Crystal; Symmetry; System; observed; Method; Remark; Result
α-tantalum hemicarbide; -; shear strain of +3.38% between the [1-100] and [0001] directions; -; TASK; -; mean Fermi velocity 5.011 10⁵ m/s
rhombohedral V3HfC3Si; R3m, no. 160; -; -; r²SCAN; -; volume 11.2 Å³ per atom
orthorhombic barium yttrium sodium selenide BaYNaSe3; Cmcm, no. 63; -; -; GGA-PBEsol; -; volume 27.2 Å³ per atom
cubic Au-Ag compound AuAg; Pm-3m, no. 221; -; Ag0.5Au0.5 (alloy, Fm-3m): formation enthalpy = -0.95 kcal/mol, or -0.0412 eV/atom (solid solution); RPA@r²SCAN; doubtful: it includes the strain energy of another functional's geometry; energy of formation -0.01 eV per atom